First-principles data

hybrid DFT (HSE06) predicts that monoclinic Na2MnRh2Se6 (#12) has a computed minimum direct band gap of 0.81 eV.
r2SCAN+rVV10 gives monoclinic K3Pr2HoSe6 (#12) (remark: 4f levels left out) a computed minimum direct band gap of 2.57 eV.
hybrid DFT (HSE06) predicts that KSr2PuO5 (Immm) has a computed minimum direct band gap of 2.94 eV.
hybrid DFT (HSE06) gives Rb4BaPu3O12 (Im-3m) a computed minimum direct band gap of 2.14 eV.
hybrid DFT (HSE06) predicts that monoclinic CuPd2O5 (#15) has a computed minimum direct band gap of 1.63 eV.
hybrid DFT (HSE06) predicts that trigonal Cs3PbGe2Br9 (#164) has a computed minimum direct band gap of 1.27 eV, a computed energy gap including spin-orbit interaction of 0.66 eV and a computed min. direct gap (incl. SOC) of 0.66 eV.
hybrid DFT (HSE06) gives Al2CO (R-3m) a computed minimum direct band gap of 1.76 eV and a computed energy gap including spin-orbit interaction of 1.76 eV.
hybrid DFT (HSE06) gives rhombohedral SrSnB2S6 (#148) a computed minimum direct band gap of 2.18 eV, a computed energy gap including spin-orbit interaction of 2.01 eV and a computed min. direct gap (incl. SOC) of 2.17 eV.